Simulation summary

[r2SCAN+rVV10] bare monoclinic-phase HfO2 (-111) substrate, surface O atom (bonded to N of the adsorbate; 2.2 Å above the adsorbate-free surface's top heavy atom) beside reacted NF3 (split into NO (with O from the slab, with no bond to the surface) and 3 × F (on Hf)), surface concentration Γ = 0.76 nm⁻² (remark: other products may be lower): O–N bond length to the adsorbate = 1.10 angstrom
[HSE06 on r2SCAN geometries] InGaZnO4 in a low-density amorphous state at 4.75 g/cm³, O atom (bonded to 1 In, 1 Ga and 1 Zn; 3.46 Å from the defect) at an O vacancy holding two H (charge +2; as one H on metal and a hydroxyl; the missing O was bonded to 1 In and 3 Zn; nearest metals Zn at 1.9 Å, In at 1.9 Å, Zn at 2.0 Å, Zn at 3.1 Å and Zn at 3.2 Å) (remark: such values missed their lab check; a learned potential made the glass): NQCC C_Q for ¹⁷O = 5.37 MHz
[transition-state theory on r2SCAN+rVV10] amorphous SiO2 with a methylated surface, used as a model of SiOCH, having 2.8 Si-CH3 and 1.4 OH per square nanometer, reaction [C4H12NSi]* + Ru(acac)2(CO)2 → [C4H12NSi]Ru(acac)2(CO)* + CO (Ru(acac)2(CO)2 = bis(acetylacetonato)dicarbonylruthenium) at a full inhibitor layer of bis(dimethylamino)dimethylsilane (bound by SiMe2(NMe2)2 + H* → SiC4H12N* + C2H7N; 0.7 per nm²), surface cell area 1.45 nm², p = 10 Pa (remark: not checked against measurements; one patch of a glass that a learned potential made; the slab may have a lower form; with estimated vibrations): log₁₀ of the net reaction rate per surface site (s⁻¹) at 150 °C, side reactions ignored = -20.9, log₁₀ of the net reaction rate per surface site (s⁻¹) at 250 °C, side reactions ignored = -17.5, log₁₀ of the net reaction rate per surface site (s⁻¹) at 350 °C, side reactions ignored = -15.2
[transition-state theory on r2SCAN+rVV10] bare C54-TiSi2(001), bis(acetylacetonato)dioxomolybdenum adsorbed, 1.57 nm² cell (remark: not checked against measurements; includes a rearrangement of the surface; the slab has a lower form): Ea(molecular desorption, 250 °C) in the Arrhenius rate law = 4.72 eV, log10 A (s⁻¹), molecular desorption, 250 °C = 22.4, log10 of the rate constant for non-dissociative desorption in s⁻¹ at 150 °C = -33.8, log10 of the rate constant for non-dissociative desorption in s⁻¹ at 250 °C = -23.1, log10 of the rate constant for non-dissociative desorption in s⁻¹ at 350 °C = -15.8, log10 of the rate constant for non-dissociative desorption in s⁻¹ at 450 °C = -10.6
[HSE06] Pb2ZrTiO6 in R3m, Cr on Ti's site (remark: this charge state isn't settled): d_min(Cr–O), q = +2 = 1.65 angstrom, off-center displacement of Cr (charge state +2) = 0.04 angstrom, d_min(Cr–O), q = +1 = 1.61 angstrom, off-center displacement of Cr (charge state +1) = 0.04 angstrom, d_min(Cr–O), q = 0 = 1.80 angstrom, off-center displacement of Cr (charge state 0) = 0.07 angstrom
[HSE06-D3(BJ)//r2SCAN+rVV10] adsorbate-free rutile-type SnO2(110), reaction Sn(CF3COO)* + CF3COOH(g) → Sn(CF3COO)2* + H* (on O) at a top Sn atom (originally bonded to 5 O), in-plane supercell area: 1.29 nm2 (remark: not checked against measurements; a state may be metastable; sensitive to the slab's thickness): ligand uptake energy (negative = exothermic) = -0.61 eV
[RPBE] interstitial C impurity at an asymmetric Σ27 grain boundary in fcc Rh, (1 -4 1)/(-11 -4 5), misorientation 35.4°, MLFF-screened site, rank 117 out of 129 counting from the most stable, areal solute concentration 1.09 atoms/nm² (remark: not checked against measurements): segregation energy vs. lowest-energy bulk site in Rh (E_seg < 0: bound) = 0.75 eV
[transition-state theory on r2SCAN+rVV10] otherwise unpassivated GaAs(110) surface, reaction PH3(g) + CH3* → PH2* + CH4(g) (exchange with a surface group; the molecule's H atom bonds to the surface group's C atom, and the rest of the molecule stays on the surface) at a surface Ga atom, adjacent As-H group, surface supercell of 1.35 nm² (remark: not checked against measurements): log10 of the gas-surface reaction rate in s⁻¹ per free site at a reactant gas pressure of 1 Torr and 400 °C = -0.6, log10 of the gas-surface reaction rate in s⁻¹ per free site at a reactant gas pressure of 1 Torr and 550 °C = -0.1, log10 of the gas-surface reaction rate in s⁻¹ per free site at a reactant gas pressure of 1 Torr and 700 °C = 0.3, lg(k/s⁻¹), adsorbed state → TS, at 400 °C = 3.5, lg(k/s⁻¹), adsorbed state → TS, at 550 °C = 5.0, lg(k/s⁻¹), adsorbed state → TS, at 700 °C = 6.1
[rev-vdW-DF2] Mo(CO)2 adsorbate on the mixed molybdenum/nitrogen termination of beta-Mo2N(001) (remark: the surface itself rearranges): net charge of the adsorbed species by Bader analysis = -1.39 e, adsorption-induced work function shift Δφ for a surface area of 1.08 nm² per adsorbate = 0.13 eV, top harmonic vibrational frequency of the adsorbed species = 1160 1/cm
[rev-vdW-DF2] decomposition of surface-bound Ir(cyclo-CH2CHCHCHCHCH) to adsorbed Ir and adsorbed cyclo-CH2CHCHCHCHCH on iridium (111): TS Ir···C distance (bond cleavage) = 2.31 angstrom, TS imaginary mode frequency with a frozen slab (absolute value) = 51 1/cm, q_Bader(ads) at the TS = -0.18 e, ZPE correction to the forward barrier = -0.07 eV
[r2SCAN+rVV10] initially bare Ru(0001), after adsorbing 15.9 S per nm², reaction H2S(g) → S(surface) + H2(g), 0.76 nm² cell (remark: this method missed its lab check; a rebuilt layer, which a real surface needn't reach): avg. reaction energy, zero to current coverage = -1.26 eV
[B3LYP-D4/C-PCM] first transition state in the aqueous cleavage of the Ge-O bond of GeH3-OH by HF with H3O⁺, 3 further explicit waters, etchant at 1 mol/L, its parts already together, associative path; at this point: Ge-F forms and H transfer: Ge(central)–O(leaving) bond length = 2.018 angstrom, absolute value of the imaginary frequency = 150 1/cm, interatomic distance r(Ge-F) for the developing bond = 2.235 angstrom, attack angle relative to the bond to the leaving group = 175 degrees